## HfO2 (amorphous, bare surface), reaction Ru(tmm)(CO)3 → Ru(tmm)(CO)2* + CO (Ru(tmm)(CO)3 = tricarbonyl(trimethylenemethane)ruthenium), surface cell area 1.19 nm², p = 10 Pa
transition-state theory on r2SCAN+rVV10 results
remark: one patch of a glass that a learned potential made
Arrhenius activation energy of the gaseous product's desorption step, 250 °C: 0.26 eV
log10 A (s⁻¹) for desorption of the gaseous product at 250 °C: 15.0
log10[k_des(product) (s⁻¹)] at 250 °C: 12.5

## TiN(111) surface with a full O monolayer at bulk-continuation N sites, one in three O present as O-H, reaction O-H* + Ru(C6H6)(chd) → O-Ru(chd)(C6H6·H)* (Ru(C6H6)(chd) = (benzene)(1,3-cyclohexadiene)ruthenium), 0.93 nm² of surface per supercell
r2SCAN+rVV10 results
remark: this method missed its lab check on barriers
activation barrier from the adsorbed state: 2.05 eV
transition-state level, with the zero of energy at the separated reactants: 1.09 eV

## W(110), with half a layer of O in threefold hollows (2×1), tetrakis(dimethylamido)hafnium adsorbed on a full inhibitor layer of butanethiol (bound by BuSH → C4H9S* + ½ H2; 5.3 per nm²), less one molecule per cell,, 1.70 nm² cell
rev-vdW-DF2//r2SCAN+rVV10 results
remark: not checked against measurements; the reference layer relaxed to a lower form
adsorption energy of the intact molecule, negative when bound: -0.53 eV

## (0001)-oriented β-Si3N4 surface exposing 6.0 Si-H sites/nm² and 6.0 NH sites/nm², reaction Si-H* + Ru(EtCp)2 → Si-Ru(EtCp)* + EtCpH (Ru(EtCp)2 = bis(ethylcyclopentadienyl)ruthenium), surface cell area 1.50 nm², p = 10 Pa
transition-state theory on rev-vdW-DF2//r2SCAN+rVV10 results
remark: this method missed its lab check on sticking probabilities
kB T² d ln k/dT for the reaction from the adsorbed state at 250 °C: 2.52 eV
log10(k/s⁻¹) from the adsorbed state at 250 °C: -11.8
log10(k_rev/s⁻¹) at 250 °C: 8.8
log10 of the reaction probability per surface collision at 250 °C: -23.6

## clean (0001) facet of Ru, reaction [C5H14NSi]* + HfCp2Me2 → Me* + [C5H14NSi]Hf(C5H5)2Me* (HfCp2Me2 = bis(cyclopentadienyl)dimethylhafnium) at a full inhibitor layer of (dimethylamino)trimethylsilane (bound by SiMe3(NMe2) → SiC5H14N* + ½ H2; 1.9 per nm²), less one molecule per cell,, 1.57 nm² of surface per supercell
optB88-vdW//r2SCAN+rVV10 results
remark: not checked against measurements; from a constrained structure, not a true saddle
transition-state level, with the zero of energy at the separated reactants: 1.11 eV
activation barrier from the adsorbed state: 2.13 eV

## amorphous Al2O3 surface with an OH density of 7.2 nm⁻², bis(acetylacetonato)dioxomolybdenum adsorbed on a full inhibitor layer of acetylacetone (enol) (bound by Hacac + OH* → C5H7O2* + H2O; 3.6 per nm²), less one molecule per cell,, surface cell area 1.11 nm², p = 10 Pa
transition-state theory on HSE06-D3(BJ)//r2SCAN+rVV10 results
remark: not checked against measurements; crowded by its periodic images; one patch of a glass that a learned potential made; the slab has a lower form; with estimated vibrations
log10(equilibrium coverage) of the molecularly adsorbed species at 250 °C, as a fraction of sites and with reactions neglected: -4.8

## uncovered cubic TaN(100) in a distorted form, tetrakis(dimethylamido)hafnium adsorbed, 1.54 nm² of surface per supercell
r2SCAN+rVV10 results
remark: a structure isn't fully relaxed; includes a rearrangement of the surface; the ideal slab's distortion is peculiar to this cell
μ_cell(after adsorption) − μ_cell(before adsorption), positive for the positive end outward: 0.37 e Å
adsorbate-induced work function shift: -0.50 eV
zero-point energy (ZPE) contribution to the adsorption energy: 0.14 eV
harmonic entropy change of adsorption, ΔS_ads(250 °C, 1 bar): -305 J/(mol K)

## (101) face of α-cristobalite (SiO2) bearing 4.9 OCH3 groups per square nanometer, MoCl5 adsorbed, 1.63 nm² of surface per supercell
transition-state theory on rev-vdW-DF2//r2SCAN+rVV10 results
remark: not checked against measurements
Arrhenius activation energy for molecular desorption (250 °C): 0.50 eV
base-10 logarithm of the rate constant for desorption of the intact molecule in s⁻¹ at 150 °C: 11.7
base-10 logarithm of the rate constant for desorption of the intact molecule in s⁻¹ at 250 °C: 12.8

## bare Cu(100), reaction Ru(EtCp)2 → C14H17Ru* + H* (by C-H scission; Ru(EtCp)2 = bis(ethylcyclopentadienyl)ruthenium) at a full inhibitor layer of (dimethylamino)trimethylsilane (bound by SiMe3(NMe2) → SiC5H14N* + ½ H2; 2.0 per nm²), 1.01 nm² cell, gas at 10 Pa
transition-state theory on optB88-vdW//r2SCAN+rVV10 results
remark: not checked against measurements; crowded by its periodic images; with estimated vibrations
kB T² d ln k/dT for the reaction from the adsorbed state at 250 °C: 2.11 eV
log10(k/s⁻¹) from the adsorbed state at 250 °C: -6.6

## hydroxylated rutile SnO2(110) (4.7 terminal and 4.7 bridging OH per nm²), MoCl5 adsorbed on a full inhibitor layer of (dimethylamino)trimethylsilane (bound by SiMe3(NMe2) + H* → SiC3H9* + C2H7N; 2.3 per nm²), less one molecule per cell,, surface cell area 1.29 nm², p = 10 Pa
transition-state theory on optB88-vdW//r2SCAN+rVV10 results
remark: not checked against measurements; sensitive to the slab's thickness; with estimated vibrations
log10(equilibrium coverage) of the molecularly adsorbed species at 400 °C, as a fraction of sites and with reactions neglected: -2.7